Simulation summary

Formula; Case; Theory; Remark; Activation barrier from reactants adsorbed at infinite separation [eV]
the reaction Ru(acac)* + O* → Ru(CH3C(O)CHC(CH2)O)* + OH* on Ru(0001); acac: acetylacetonate; r²SCAN+rVV10//rev-vdW-DF2; the same calculation in rev-vdW-DF2 missed its lab check; 1.37
the reaction CH3C(CH)CH2* + O* → CH3C(CH)CH* + OH* on Mo(321); -; rev-vdW-DF2; this method missed its lab check; 0.98